DFT results

r²SCAN+rVV10 gives an isolated Ru adatom on Cl-passivated Si(111) with one Cl per top-layer Si atom (remark: this method missed its lab check on metal adatoms; one such structure, met by chance) an adsorption energy from the free atom, once it has entered or rearranged the surface of -4.774 eV.
RPBE-D3//r²SCAN+rVV10 gives atomic N adsorbed on clean Ge(100)-p(2×2) with buckled dimers (coverage 0.78 per nm²) (remark: the same calculation in r2SCAN+rVV10 missed its lab check; the gap nearly closes, so it's sensitive to the cell and method; a bond of the surface opens) an adsorption energy, defined as E(adsorbate/surface) − E(surface) − E(free adsorbate) of -3.78 eV and an adsorption energy referenced to half a gas-phase N2 molecule of 1.27 eV.
PBE0-D3(BJ)//ωB97X-D3(BJ) predicts that the Cr(CO)3 + CO dissociation channel of the isolated Cr(CO)4 molecule (remark: not checked against measurements; the double hybrid and the other functionals disagree; a ground state's spin is unsure) has a bond cleavage energy at 0 K of 1.49 eV.
r²SCAN+rVV10 gives layered hexagonal (held flat) ZnO with Li on 4.17% of the cation sites and Ga on 4.17% of the cation sites (stress-free, one quasi-random Zn44Li2Ga2O48 cell) a volume per cation site of 22.25 Å^3 and a lattice constant ratio (c/a) of 1.301.
PBEsol + Landauer transport gives Si substituting for Sc at the Σ5 (210)[001] symmetric tilt grain boundary in L12 Al3Sc (2.68 solute atoms per nm²) (remark: the same calculation in r2SCAN missed its lab check on pure metals' clean boundaries; may not be converged) a change in specific resistance relative to the clean grain boundary of 0.43 fΩ m², a specific resistance of 1.91 fΩ m², a 1 − T̄ (T̄ = mean electron transmission probability) of 52.4 % and an area-normalized Landauer conductance of 0.2752 ×10¹⁵ S/m².
PBEsol on r²SCAN geometries gives an Ru atom inserted into amorphous ZrO2 (mean over cells' lowest sites) (remark: not checked against measurements; a learned potential made the glass) a transition level (+4/+3) above Ev of 1.12 eV, a triple donor level (+3/+2) above Ev of 1.62 eV and a transition level (+2/0) above Ev of 2.31 eV.
r²SCAN+rVV10 gives (cyclopentadienyl)tris(dimethylamido)hafnium adsorbed on a-SiO2 with 4.1 F/nm² (1.45 nm² cell) (remark: one patch of a glass that a learned potential made; the slab has a lower form) an adsorption-induced change in cell dipole moment, positive with the positive end outward of 0.88 e Å, a vibrational zero-point term in the adsorption energy of 0.17 eV and an entropy change upon adsorption within the harmonic approximation, T = 250 °C, p = 1 bar of -272 J/(mol K).
r²SCAN+rVV10 gives HCl on clean W(110) (coverage 0.88 per nm², intact) (remark: this method missed its lab check; at best metastable, as a reacted form is lower in r2SCAN+rVV10) an adsorption energy, defined as E(adsorbate/surface) − E(surface) − E(free adsorbate) of -0.43 eV.
HSE06//r²SCAN+rVV10 predicts that initially pristine α-Al2O3(0001) with HCl adsorbed at 5.1 nm⁻² (1.37 nm² cell) has a surface-modification-induced change in vacuum level relative to the electrostatic potential at the slab center of 2.62 eV.
transition-state theory on r²SCAN+rVV10 predicts that the reaction EtSH → C2H5S* + H* (by C-H scission; EtSH = ethanethiol) on clean (0001) surface of ruthenium (1.01 nm² cell, gas at 10 Pa) (remark: this method missed its lab check on sticking probabilities; a lower path may exist; assumes that the H is carried off; with estimated vibrations) has a log10 of the net rate per site in s⁻¹ at 150 °C, ignoring competing reactions of 4.5, a log10 of the net rate per site in s⁻¹ at 250 °C, ignoring competing reactions of 4.5, a log10 of the net rate per site in s⁻¹ at 350 °C, ignoring competing reactions of 4.4 and a log10 of the net rate per site in s⁻¹ at 450 °C, ignoring competing reactions of 4.4.
DD-PBE0 predicts that O_i in a-In-Zn-O (In:Zn = 5:1) (at a site where it rests at charge 0 as a peroxide ion, with O bonded to In at 2.26 Å, In at 2.33 Å, and O bonded to Zn at 2.06 Å, In at 2.29 Å, In at 2.36 Å, Fermi level at the conduction band minimum, against ½O2) (remark: a learned potential made the glass; not checked against measurements, and a related check on crystals missed; one site in one model) has a formation energy in charge state 0 of 0.35 eV and a formation energy in charge state -2 of -0.99 eV.
PBEsol gives Y-doped, O-deficient tetragonal ZrO2 (P42/nmc) with Y on 6.25% of cation sites and compensating vacancies on 1.56% of O sites (clamped to the polar phase's (111) plane at -1% biaxial strain, in its own lowest orientation, one quasi-random Zr30Y2O63 cell) (remark: the same calculation in r2SCAN+rVV10 missed its lab check) a total energy difference with respect to the Pca2_1 ferroelectric film of -4.8 meV per formula unit.